r2SCAN run on Sr6Sn2NF (Fm-3m, cubic) finished: cell volume per atom = 28.4 Å³ per atom
r2SCAN run on VFeSb (F-43m, cubic) finished: cell volume per atom = 15.9 Å³ per atom